Calculated properties

HSE06 gives a substitutional aluminum impurity at the hafnium site complexed with a vacant oxygen site (Al_{Hf}–Va_{O}) in HfO2 (hafnium(IV) oxide) (Pca2_1) (charge-state-specific ground-state geometry) (remark: the supercell may bias an open shell's anisotropy; not checked against measurements) a slope of the formation energy with tensile biaxial strain in the (001) plane (charge 0) of 78 meV/% and a slope of the formation energy with tensile strain under uniaxial stress along [100] (charge 0) of 4 meV/%.

HSE06 predicts that a vacant aluminum site complexed with a hydrogen interstitial (Va_{Al}–H_{i}) in theta-aluminum(III) oxide (C2/m) (charge-state-specific ground-state geometry) (remark: the supercell may bias an open shell's anisotropy; not checked against measurements) has a slope of the formation energy with tensile biaxial strain in the (001) plane (charge -1, Fermi level at the valence band top) of 180 meV/% and a slope of the formation energy with tensile strain under uniaxial stress along [100] (charge -1, Fermi level at the valence band top) of 15 meV/%.